Simulation summary

a single F adatom on Cu(110) by transition-state theory on RPBE with r²SCAN+rVV10's prefactor (remark: the same calculation in r2SCAN+rVV10 missed its lab check on barriers) -> jump rate per path along the easiest diffusion direction at 25 °C 3.1e+06 s⁻¹, jump rate per path along the easiest diffusion direction at 100 °C 5.6e+07 s⁻¹, jump rate per path along the easiest diffusion direction at 250 °C 1.6e+09 s⁻¹, jump rate per path along the easiest diffusion direction at 400 °C 1e+10 s⁻¹
a single Co adatom on Mo(110) under 1.5% of biaxial compression by transition-state theory on RPBE with r²SCAN+rVV10's prefactor (remark: not checked against measurements; functionals disagree on its spin) -> jump rate per path along the easiest diffusion direction at 25 °C 73000 s⁻¹, jump rate per path along the easiest diffusion direction at 100 °C 2.4e+06 s⁻¹, jump rate per path along the easiest diffusion direction at 250 °C 1.3e+08 s⁻¹, jump rate per path along the easiest diffusion direction at 400 °C 1.2e+09 s⁻¹
single Mo adatom on the Mo/W(110) surface alloy with 25% Mo in the top layer by transition-state theory on r²SCAN+rVV10 (remark: not checked against measurements; the added element's arrangement is assumed) -> jump rate per path along the easiest diffusion direction at 25 °C 0.034 s⁻¹, jump rate per path along the easiest diffusion direction at 100 °C 20 s⁻¹, jump rate per path along the easiest diffusion direction at 250 °C 29000 s⁻¹, jump rate per path along the easiest diffusion direction at 400 °C 1.7e+06 s⁻¹
a single Ru adatom on graphene under 3% of biaxial tension by transition-state theory on rev-vdW-DF2 with r²SCAN+rVV10's prefactor (remark: the same calculation in r2SCAN+rVV10 missed its lab check on barriers) -> jump rate per path along the easiest diffusion direction at 25 °C 5.8 s⁻¹, jump rate per path along the easiest diffusion direction at 100 °C 1600 s⁻¹, jump rate per path along the easiest diffusion direction at 250 °C 1e+06 s⁻¹, jump rate per path along the easiest diffusion direction at 400 °C 3.6e+07 s⁻¹
isolated Cu adatom on Ni(111) by transition-state theory on r²SCAN+rVV10 with RPBE's prefactor (remark: this method missed its lab check on barriers) -> jump rate per path along the easiest diffusion direction at 25 °C 6.4e+10 s⁻¹
single Ir adatom on a pseudomorphic Ir bilayer on the Ru(0001) surface by transition-state theory on PBEsol with r²SCAN+rVV10's prefactor (remark: not checked against measurements; the added element's arrangement is assumed) -> jump rate per path along the easiest diffusion direction at 25 °C 48000 s⁻¹, jump rate per path along the easiest diffusion direction at 100 °C 1.7e+06 s⁻¹, jump rate per path along the easiest diffusion direction at 250 °C 9.9e+07 s⁻¹, jump rate per path along the easiest diffusion direction at 400 °C 9.5e+08 s⁻¹
single Ti adatom on a pseudomorphic Ti overlayer one atomic layer thick on Ta(110) by transition-state theory on r²SCAN+rVV10 with PBEsol's prefactor (remark: not checked against measurements; functionals disagree on its spin; the added element's arrangement is assumed) -> jump rate per path along the easiest diffusion direction at 25 °C 6.5e+09 s⁻¹, jump rate per path along the easiest diffusion direction at 100 °C 2.2e+10 s⁻¹, jump rate per path along the easiest diffusion direction at 250 °C 8.5e+10 s⁻¹
individual Co ad-atom on Co(0001) whose topmost layer has one in four atoms replaced by Bi by transition-state theory on RPBE (remark: not checked against measurements; the adatom is metastable, as it's lower once it enters or rearranges the surface; the added element's arrangement is assumed) -> jump rate per path along the easiest diffusion direction at 25 °C 140 s⁻¹, jump rate per path along the easiest diffusion direction at 100 °C 16000 s⁻¹, jump rate per path along the easiest diffusion direction at 250 °C 3.6e+06 s⁻¹, jump rate per path along the easiest diffusion direction at 400 °C 7.2e+07 s⁻¹